At the rev-vdW-DF2 level, Hf(HCl)Cp(NH)Cl adsorbed on Hf/N-terminated HfN(100) (remark: some starts fell apart, so it may be short-lived) shows a shortest bond from adsorbate Hf to surface N of 2.10 Å, a shortest bond from adsorbate Hf to surface Hf of 3.06 Å, a shortest bond from adsorbate C to surface Hf of 2.38 Å, a shortest bond from adsorbate Cl to surface Hf of 2.70 Å, a shortest bond from adsorbate N to surface Hf of 2.12 Å and a longest Hf-C bond length within the adsorbate of 2.35 Å.